Simulation summary

optB88-vdW//r2SCAN+rVV10 gives the reaction Cl* + BuSH → SBu* + HCl (BuSH = butanethiol) on Cl-terminated α-cristobalite SiO2(101) (4.9 Cl/nm²) (1.63 nm² cell) (remark: r2SCAN+rVV10 missed its lab check on barriers) a surface reaction barrier starting from the adsorbed state of 1.42 eV and an apparent activation energy relative to the separated reactants of 0.86 eV. RPBE//r2SCAN+rVV10 predicts that the etch step (*Si)GeCl3 → *SiCl + GeCl2(g) (GeCl2 leaving; once the site has reacted with 2 Cl2) on Si0.5Ge0.5(100) 2×1 with a single Cl bonded to each dimer atom (at a site where one Ge atom starts bonded to Cl at 2.17, Cl at 2.17, Cl at 2.17, Si at 2.52 Å, 1.22 nm² cell) (remark: r2SCAN+rVV10 missed its lab check on barriers; includes the strain of a crowded layer; one random arrangement of the alloy) has a forward activation barrier from an intermediate state of -0.05 eV, an activation energy of the reverse reaction, measured from the adsorbed products of 1.03 eV and an overall energy barrier, desorption included (largest energy rise from any state to any later state) of 0.00 eV.